First-principles data

We ran r²SCAN+U+rVV10 on K2CdMnBr6 (P21/c) and found that its V_zz at the Mn nucleus is 0.64 ×10²¹ V/m², its quadrupole asymmetry parameter for manganese is 0.33, its absolute value of the nuclear quadrupole coupling constant of manganese is 5.08 MHz and its highest-frequency Mn NQR line is 1.49 MHz.
We ran r²SCAN+rVV10 on NiTeS (P3m1) and found that its unscreened Drude ħω_p is 4.35 eV, its minimum unscreened plasma energy over polarizations is 4.26 eV, its lowest bulk plasmon energy is 20.41 eV, its LSPR quality factor −ε′/ε″ (λ = 633 nm) is 0.33, its solar absorptivity of the opaque material is 37 % and its luminous transmittance of a 10 nm thick film is 20 %.
We ran r²SCAN+rVV10 on Cs2KNbTe4 (I-42m) and found that its calculated min. direct gap is 1.38 eV and its calculated E_g^SOC is 1.24 eV.
When Y2CrN3 (Immm) is calculated with DFT (r2SCAN), the ρλ product along the least favorable axis is 435 ×10⁻¹⁶ Ω m².
We ran DFT (r2SCAN) on CaPd3Sb2 (C2/m) and found that its partial DOS of Ca 3d states at E_F per eV and Ca atom is 0.25, its partial DOS of Pd 4d states at E_F per eV and Pd atom is 0.29, its partial DOS of Sb 5s states at E_F per eV and Sb atom is 0.046 and its partial DOS of Sb 5p states at E_F per eV and Sb atom is 0.49.
We ran DFT (r2SCAN) on V8Ga2P (C2/m) and found that its magnetic moment per atom is 0.00 μ_B/atom.
We ran DFT (r2SCAN) on KLi2ScCl6 (R3) and found that its average net Bader charge per K atom is 0.86 e, its average net Bader charge per Li atom is 0.92 e, its average net Bader charge per Sc atom is 2.03 e and its average net Bader charge per Cl atom is -0.79 e.
We ran DFT (r2SCAN) on AgNbSe2 (P63/mmc) and found that its enthalpy of formation is -0.70 eV per atom.
When C10H18FNO3 (P21) is calculated with hybrid DFT (HSE06), the calculated min. direct gap is 6.64 eV and the calculated E_g^SOC is 6.54 eV.
We ran DFT (r2SCAN) on CaMgZnGa2 (I-4m2) and found that its absorptive part of the interband relative permittivity at 3 eV is 11 and its absorptive part of the interband relative permittivity at 5 eV is 5.0.
We ran r²SCAN+rVV10 on Sb11S18 (P1) and found that its partial DOS of Sb 5s states at E_F per eV and Sb atom is 0.10, its partial DOS of Sb 5p states at E_F per eV and Sb atom is 0.049 and its partial DOS of S 3p states at E_F per eV and S atom is 0.21.
We ran r²SCAN+SOC on C10H22Cl4N2Pd (P21/c) and found that its valence-band spin splitting is 0.00 meV, its α (VB spin splitting) is 0.00 eV Å, its spin splitting Δ_CB is 0.00 meV and its conduction-band spin-splitting constant α is 0.00 eV Å.
We ran r²SCAN+U on Mg2MnAsO6 (P1) and found that its magnetic moment per atom is 0.00 μ_B/atom.
We ran r²SCAN+rVV10 on Sr3BiTe4 (I4/mmm) and found that its unscreened Drude ħω_p is 3.96 eV, its minimum unscreened plasma energy over polarizations is 0.17 eV, its lowest bulk plasmon energy is 1.93 eV, its width of the transparent region above the plasmon frequency is 0.50 eV, its solar absorptivity of the opaque material is 53 % and its luminous transmittance of a 10 nm thick film is 89 %.
We ran DFT (r2SCAN) on Ca2Pt4Ge3 (Cmce) and found that its C_abs/V of a small sphere in water (400–700 nm) is 22 μm²/μm³ and its C_abs/V of a small sphere in water (700–1350 nm) is 5.6 μm²/μm³.
When TaBS (P-3m1) is calculated with r²SCAN+rVV10, the average net Bader charge per Ta atom is 1.73 e, the average net Bader charge per B atom is -0.86 e and the average net Bader charge per S atom is -0.87 e.